First-principles data

[r2SCAN+rVV10] substrate-free Hf0.5Zr0.5O2 film 5 cation layers thick, cut parallel to the (100) plane of the non-polar Pbcn crystal, indexed on a 4.9 × 5.7 × 5.2 Å cell, Hf and Zr in alternate planes, bare (remark: not checked against measurements): surface stress along the cell's 5.21 Å edge (positive if tensile) = -3.68 N/m, surface stress perpendicular to the cell's 5.21 Å edge (positive if tensile) = -0.62 N/m, magnitude of the shear surface stress along the cell's 5.21 Å edge = 0.00 N/m
[r2SCAN+rVV10] unsupported 8-cation-layer HfO2 (201) slab cleaved from the antipolar Pbca phase, indexed on a 10.0 × 5.2 × 5.0 Å cell, bare (remark: not checked against measurements): surface stress along the cell's 5.21 Å edge (positive if tensile) = -1.14 N/m, surface stress perpendicular to the cell's 5.21 Å edge (positive if tensile) = 7.72 N/m, magnitude of the shear surface stress along the cell's 5.21 Å edge = 0.00 N/m